LAK gives tetragonal BaSrRu₂O₆ in P4/mmm a magnetization M of 0.42 Bohr magnetons per atom.
LDA gives monoclinic Sc₇InN₈ in C2/m (+0.75% uniaxial strain along [010]) a hole effective mass (harmonic mean over directions) of 0.368 m_e.
MACE-MPA-0 (machine-learned potential) gives B20 MnSi a formation energy from the elements of -0.51 eV per atom. When it is measured, the formation enthalpy is -14.48 kcal/mol (298 K).
PBE predicts that HfSn3S8 in R-3m (remark: without LO-TO splitting) has a highest phonon wavenumber at q = 0 (without LO–TO splitting) of 321 cm⁻¹.